clean anatase TiO2(101) surface, surface Ti atom (bonded to 5 O, and to Cl of the adsorbate; 0.8 Å below the adsorbate-free surface's top heavy atom; one of 2 alike) beside intact adsorbed SiH2Cl2, surface concentration Γ = 0.86 nm⁻² by PBEsol ΔSCF on r2SCAN+rVV10 geometries (remark: its lab check passed, but had no case like this; at best metastable, as a reacted form is lower; less sure for a transition metal in a compound) → Ti 2p3/2 BE shift from the substrate signal -0.10 eV